Q: What does HSE06-D3(BJ)//r²SCAN+rVV10 give for the reaction O-H* + Hf(NO3)4 → O-Hf(NO3)3* + HNO3 at a full inhibitor layer of acetic acid (bound by AcOH + OH* → C2H3O2* + H2O; 6.7 per nm²), less one molecule per cell, on amorphous HfO2 surface bearing 6.7 OH groups per nm² (A = 1.19 nm² per cell) (remark: not checked against measurements; a surface atom is drawn up, over an unknown barrier; one patch of a glass that a learned potential made)?
A: The ΔE_r for forming the adsorbed products from the non-interacting reactants is -0.48 eV and the net reaction energy with reactants and products at infinite separation is -0.18 eV.